{"compound": "Co2AgCu (11-20) surface", "space_group": "No. 166", "system": "slab thickness = 7.7 Å", "method": "hybrid DFT (HSE06)", "remark": "doubtful: it includes the strain energy of another functional's geometry", "specific surface energy [J m⁻²]": 0.82}
{"compound": "Y2Sb", "space_group": "Pnma", "system": "(010) surface, 8.6 Å film", "method": "DFT (r2SCAN)", "near-Fermi-level density of states (DOS, window half-width ≈ 0.2 eV) [states/eV per atom]": 1.188}
{"compound": "MnFe2Co2 (010) surface", "space_group": "No. 69", "system": "slab thickness = 7.9 Å", "method": "DFT-PBEsol", "remark": "doubtful", "specific surface energy [J m⁻²]": 2.69}
{"compound": "CdGdPd2", "space_group": "No. 225", "method": "DFT (r2SCAN)", "near-Fermi-level density of states (DOS, window half-width ≈ 0.4 eV) [states/eV per atom]": 0.513, "near-EF spin polarization [%]": 3.96, "largest on-site spin moment [μ_B]": 6.835}
{"compound": "Zr5Sb3", "space_group": "No. 193", "system": "neutral native Zr interstitial (Zr_i), supercell of 32 atoms, under zirconium-rich conditions", "method": "DFT (LDA)", "remark": "doubtful: it includes the strain energy of another functional's geometry", "formation energy [eV]": 0.47}
{"compound": "TiSTe", "space_group": "No. 10", "system": "2D form, 2 monolayers", "method": "rMS-RPBEl", "electron work function [eV]": 4.95}
{"compound": "Heusler Co2FeSi", "method": "PBEsol+DMFT", "largest screened d-shell local moment in the paramagnetic phase [μ_B]": 2.481, "largest instantaneous d-electron local moment [μ_B]": 2.695}
{"compound": "Ca2Al3 (100) surface", "space_group": "No. 43", "system": "slab thickness = 12.7 Å", "method": "hybrid DFT (HSE06)", "near-Fermi-level density of states (DOS, window half-width ≈ 0.2 eV) [states/eV per atom]": 0.463}
{"compound": "BaNb7O9", "space_group": "No. 123", "system": "Ga replacing Nb (GaNb) (site 3 of 3), on 1 of 14 sublattice sites", "method": "DFT (r2SCAN)", "near-Fermi-level density of states (DOS, window half-width ≈ 0.4 eV) [states/eV per atom]": 0.231}
{"compound": "ordered Cd0.5Hg0.5S0.25Te0.75", "space_group": "No. 8", "system": "As replacing Te (AsTe) (site 1 of 3), dopant: As, 8.33%", "method": "hybrid DFT (HSE06)", "calculated largest gap near EF [eV]": 0.218, "calculated gap between the highest occupied and lowest unoccupied levels [eV]": 0.000}
{"compound": "V4W5", "space_group": "No. 139", "system": "Ti replacing vanadium (Ti_V), dopant: Ti, 8.33%", "method": "DFT (r2SCAN)", "cell parameter a [Å]": 9.259, "c-axis lattice parameter [Å]": 3.100, "avg. dopant–NN distance (8 neighbors) [Å]": 2.701, "change in average atomic volume [%]": 0.818}
{"compound": "pyrochlore La2Sn2O7", "system": "Ba replacing La (BaLa), on 1 of 8 sublattice sites", "method": "SCAN+rVV10", "remark": "doubtful: the moment doesn't fit the electron count, so bands are partly filled on this k-mesh", "net μ_spin per cell [μ_B]": 0.732, "largest on-site spin moment [μ_B]": 0.062}
{"compound": "CuMn2Sn2", "space_group": "Pmma", "system": "Al substituting for Sn (6-fold site), 25% Al", "method": "DFT-PBEsol", "near-Fermi-level density of states (DOS, window half-width ≈ 0.4 eV) [states/eV per atom]": 0.672, "near-EF spin polarization [%]": -1.32, "net μ_spin per cell [μ_B]": 7.579, "largest on-site spin moment [μ_B]": 2.303}
{"compound": "CuGa5Te8", "space_group": "No. 5", "system": "Sb replacing Te (SbTe) (site 1 of 4), on 1 of 24 sublattice sites", "method": "DFT (LDA)", "remark": "doubtful: it includes the strain energy of another functional's geometry", "substitution energy E_sub [eV]": 0.55}
{"compound": "ScZrZn3", "space_group": "Cmcm", "system": "(001) surface, 8.5 Å film", "method": "SG4", "near-Fermi-level density of states (DOS, window half-width ≈ 0.2 eV) [states/eV per atom]": 1.362}
{"compound": "Co2Fe (101) surface", "space_group": "No. 140", "system": "slab thickness = 8.6 Å", "method": "MEAM (force field)", "specific surface energy [J m⁻²]": 1.04}
{"compound": "PtAu15", "space_group": "No. 187", "system": "neutral Pt on the Au site (PtAu) (site 5 of 5), 32 atoms per supercell", "method": "DFT (r2SCAN)", "mean outward displacement of first-shell atoms from the defect site [Å]": -0.019, "largest displacement of a host atom [Å]": 0.047}
{"compound": "MgScNiCu (110) surface", "space_group": "No. 216", "system": "slab thickness = 6.6 Å", "method": "BLYP", "electron work function [eV]": 3.30}
{"compound": "Sc2BiSbO8", "space_group": "No. 65", "method": "SevenNet-0 (machine-learned potential)", "ΔEf [eV atom⁻¹]": -2.17}
{"compound": "Sb2CrS6", "space_group": "No. 2", "system": "P replacing S (PS) (next to 1 Cr and 2 Sb), on 1 of 24 sublattice sites", "method": "rVV10", "substitution energy E_sub [eV]": 1.39}
{"compound": "CoPd2Ni5", "space_group": "No. 71", "method": "PET-OMat-S (machine-learned potential)", "VRH shear modulus G [GPa]": 53.14, "modulus of elasticity (Hill average) [GPa]": 145.4, "polycrystalline Poisson's ratio ν (Hill average)": 0.368, "longitudinal wave velocity of the polycrystalline aggregate [km s⁻¹]": 5.136, "aggregate shear-wave velocity VS [km s⁻¹]": 2.346, "ΘD (elastic) [K]": 342.4}
{"compound": "MgLa2Pt2Al3", "space_group": "Cm", "system": "(010) surface, 6.5 Å film", "method": "hybrid DFT (HSE06)", "near-Fermi-level density of states (DOS, window half-width ≈ 0.2 eV) [states/eV per atom]": 0.521}
{"compound": "USb", "space_group": "Fm-3m", "system": "(001) surface, 9.1 Å film", "method": "DFT (LDA)", "specific surface energy [J m⁻²]": 1.00}
{"compound": "TiAl3-type Pd3In", "space_group": "I4/mmm", "system": "Tl substituting for In, 1 in 8", "method": "PET-MAD-S 1.6 (machine-learned potential)", "substitution energy E_sub [eV]": 0.96}
{"compound": "CsKLaBiSe4", "space_group": "No. 10", "method": "DFT (LDA)", "remark": "doubtful: it includes the strain energy of another functional's geometry", "ΔE_mix vs. P2/m Cs2LaBiSe4 and P2/m K2LaBiSe4 [meV/atom]": 22.83}
{"compound": "KHS", "space_group": "Pmc21", "system": "(110) surface, 4.1 Å film", "method": "TASK", "ionization potential (IP) [eV]": 4.35}
{"compound": "Zr3In", "system": "(0001)-oriented film, around 10 angstroms thick, outermost indium swapped out for tin", "method": "HISS", "calculated Eg [eV]": 0.00}
{"compound": "α-Sr2VO4", "space_group": "No. 139", "system": "Nb replacing vanadium (Nb_V), on 1 of 5 sublattice sites", "method": "DFT (r2SCAN)", "cell parameter a [Å]": 3.848, "c-axis lattice parameter [Å]": 12.71, "avg. dopant–NN distance (6 neighbors) [Å]": 1.974, "change in average atomic volume [%]": 2.899}
{"compound": "UPt", "space_group": "Cmcm", "system": "(001) surface, 9.9 Å film", "method": "DFT-PBEsol", "electron work function [eV]": 3.81}
{"compound": "Ti5CuSb2", "space_group": "No. 15", "system": "Zn replacing Cu (ZnCu), on 1 of 4 sublattice sites", "method": "r2SCAN+rVV10", "near-Fermi-level density of states (DOS, window half-width ≈ 0.4 eV) [states/eV per atom]": 0.999}
{"compound": "FeCo3", "space_group": "I4/mmm", "method": "MEAM (force field)", "VRH shear modulus G [GPa]": 80.91, "modulus of elasticity (Hill average) [GPa]": 215.3, "second-order elastic constant C11 [GPa]": 275.7, "second-order elastic constant C12 [GPa]": 177.2, "second-order elastic constant C13 [GPa]": 183.7, "second-order elastic constant C33 [GPa]": 267.5}
{"compound": "Mn5Si3-type Ti5Si3", "system": "Cr replacing Ti (CrTi) (15-fold site), on 1 of 20 sublattice sites", "method": "DFT (r2SCAN)", "remark": "doubtful", "net μ_spin per cell [μ_B]": 2.814}